Calculated properties

According to WC, cubic ReO3 (space group Pm-3m) (remark: without LO-TO splitting) has a highest zone-center phonon of 738 cm⁻¹. At the SevenNet-l3i5 (machine-learned potential) level, a sheet of SnSeTe (on the lattice of WSeTe) (remark: without LO-TO splitting) shows a highest zone-center phonon of 161 cm⁻¹. At the PET-OMat-S (machine-learned potential) level, TiWO4 (space group Cmmm) (remark: doubtful: it relaxed to a cell whose proportions differ from the given one's by over 8%; without LO-TO splitting) shows a highest zone-center phonon of 740 cm⁻¹. According to GGA-PBE, Bi2CuMgSr (space group P3m1) (remark: without LO-TO splitting) has a highest zone-center phonon of 247 cm⁻¹. According to PET-MAD-S 1.6 (machine-learned potential), a two-dimensional (2D) nanosheet of NbTe2 (remark: without LO-TO splitting) has a highest zone-center phonon of 268 cm⁻¹. According to PBE+D3, CsCl-type LaAg (space group Pm-3m) (remark: without LO-TO splitting) has a highest zone-center phonon of 93 cm⁻¹. According to PET-MAD-S 1.6 (machine-learned potential), TaWMoN3 (space group R3) (-1.5% biaxial strain in the (0001) plane) (remark: without LO-TO splitting) has a highest zone-center phonon of 516 cm⁻¹. According to GGA-PBEsol, AlCu2Se2 (space group I4/mmm) (on the lattice of Cu2TlSe2) (remark: without LO-TO splitting) has a highest zone-center phonon of 187 cm⁻¹. At the PET-OMat-S (machine-learned potential) level, Co4Ge7Si (space group C2) (remark: without LO-TO splitting) shows a highest zone-center phonon of 290 cm⁻¹. According to MACE-MPA-0 (machine-learned potential), Pb2SeTe (space group P3m1) (remark: without LO-TO splitting) has a highest zone-center phonon of 110 cm⁻¹. According to PET-OMAD-S (machine-learned potential), Hf3Ge2 (space group P6_3/mmc) (remark: without LO-TO splitting) has a highest zone-center phonon of 244 cm⁻¹. According to MACE-MPA-0 (machine-learned potential), WTaTi2N4 (space group P3m1) (remark: without LO-TO splitting) has a highest zone-center phonon of 521 cm⁻¹.